First-principles data

r2SCAN+rVV10 run on pristine (0001) facet of α-phase Al2O3, surface Al atom (bonded to 3 O, and to C of the adsorbate; 0.4 Å above the adsorbate-free surface's top heavy atom; one of 2 alike) beside intact adsorbed AlMe2Cl, adsorption density 0.73 nm⁻² finished: shortest bond length Al-O = 1.71 Å, longest bond length Al-O = 1.79 Å, bond length Al-C (to the adsorbate) = 2.11 Å